Computed values

| Formula | Symmetry | Case | Method | Result |
|---|---|---|---|---|
| NbTiI8 | No. 5 | - | DFT (r2SCAN) | largest spin moment on one atom 0.791 μB |
| Fe3CrO6 | No. 146 | +2% biaxial strain in the (0001) plane, other dimensions held | DFT-PBE | largest spin moment on one atom 3.515 μB; mean in-plane stress, positive in tension 8.235 GPa |
| MnBi2Te4 | - | sheet, +3% biaxial strain in its plane | RPBE | largest spin moment on one atom 4.172 μB |
| TaNb2VO8 | No. 35 | -1.5% biaxial strain in the (001) plane | hybrid DFT (HSE06) | largest spin moment on one atom 2.462 μB |